First-principles data

r²SCAN+rVV10 predicts that the (101) surface of NH4NaSO4·2H2O in P212121 (ending in H (out of H5NaO2) over H (out of HO), N, H, H2O, O (out of HO), H4NaO2 (out of H5NaO2) and O) has a perpendicular relaxation of the outermost hydrogen atoms away from the slab's central plane of -0.11 Å.
r²SCAN predicts that the (100) surface of Ba2InSn in P21/m (ending in Sn over Ba) has a specific surface energy of 0.62 J/m².
r²SCAN+rVV10 predicts that orthorhombic Sb₂O₂(SO₄) in P2₁2₁2 has an energy per unit area required to peel a layer from the bulk of 22.4 meV Å⁻², an E_exf per atom of 67 meV atom⁻¹, a monolayer IP of 6.89 eV and a monolayer electron affinity of 2.13 eV.
r²SCAN gives an orthorhombic CeNiC₂(111) slab in Amm2 (outermost layer Ni, subsurface Ce and, on the other side, outermost layer C, subsurface C and Ce) an avg. surface energy γs of 1.25 J/m² and an average isotropic surface stress (positive = tensile) of 0.1 N/m.
HSE06 gives a (001) slab of triclinic Pr₂SiO₄(CN₂) in P-1 (outermost layer ON, subsurface Pr, from the bulk band edges) (remark: 4f levels left out) an electron affinity (EA) of 0.97 eV.
PBE0 gives the Al–N complex (Al_Hf–N_O) in monoclinic hafnium(IV) oxide in P2₁/c a (3+/2+) level relative to the valence band maximum of 1.90 eV and a (2+/2−) level relative to the valence band maximum of 2.79 eV.
r²SCAN with HSE06 band edges predicts that Sr on the Au site in tetragonal SrAu₂O₄ in I4₁/a (atomic chemical potentials pinned by the products of host decomposition) (remark: further charges may be stable) has a ΔEf(q = -1) with the Fermi energy at the VBM of 3.44 eV.
r²SCAN predicts that a trigonal CaZn₂P₂(10-12) slab in P-3m1 (outermost layer half a plane of Ca, subsurface Zn) has a specific surface energy of 0.84 J/m².
r²SCAN gives the (20-1) surface of Ti5S8 in C2/m (ending in 4 S over 4 Ti and, on the other side, ending in Ti over 4 S) an avg. surface energy γs of 0.69 J/m² and an average isotropic surface stress (positive = tensile) of -0.4 N/m.
HSE06 predicts that a hexagonal Ba₃InCl₃F₆(31-40) slab in P6₃/m (outermost layer 2 Cl, subsurface BaCl (out of BaClF₆), 2 F (out of BaClF₆), Ba, Ba, In, 2 Cl, BaClF₄ (out of BaClF₆), 6 F (out of BaClF₆) and Ba, from the bulk band edges) has an ionisation energy of 7.52 eV.
r²SCAN with HSE06 band edges predicts that a H interstitial in alpha-iron tetraphosphide has a (+/−) level relative to the valence band maximum of 1.42 eV and a (+/−) level's depth below the conduction band minimum of 0.62 eV.
HSE06 predicts that the Mg–Y complex (Mg_Hf–Y_Hf) in monoclinic ordered Hf₀.₅Zr₀.₅O₂ in Pc (ordered arrangement of the alloy atoms) (remark: Mg_Hf–Y_Hf(-3) can rearrange into a lower defect; Mg_Hf–Y_Hf can rearrange into a lower defect) has a pair binding energy for Mg_Hf (q = -2) + Y_Hf (q = -1) -> (Mg_Hf-Y_Hf) (q = -3) (energy released on pairing) of -0.27 eV.
r²SCAN with HSE06 band edges gives a vacant Cu site in orthorhombic AgCu₂PS₄ in Pmn2₁ (under the most favorable growth conditions for the defect) a ΔHf (EF = E_VBM + Eg/2) of -0.70 eV.
r²SCAN+rVV10 with HSE06 band edges predicts that a vacant K site in hexagonal K₆Na₃GaSb₄ in P6₃/mmc (remark: further charges may be stable) has a ZPL position for electron capture by a center of charge 0 of 0.82 eV, a relaxation energy for electron capture in charge state 0 of 0.51 eV, a mean phonon energy ħω for electron capture at q = 0 of 15 meV, a lower-bound estimate of the Huang–Rhys parameter S for electron trapping in charge state 0 of 32.8 and a classical barrier height Eb for radiationless electron capture at defect charge 0 of 0.05 eV.
r²SCAN with HSE06 band edges gives a Li substitutional on Zn in monoclinic ZnZrNb₂O₈ in P2 a PL FWHM (300 K, electron capture, initial charge 0) of 0.66 eV.
HSE06 gives Cl on O's site next to a vacancy of Cu in Cu2O in Pn-3m (remark: the host may rearrange around v_Cu(0)) a pair binding energy for Fermi level at the valence band maximum (energy released on pairing) of 1.67 eV and a pair binding energy for neutral defects (energy released on pairing) of 3.07 eV.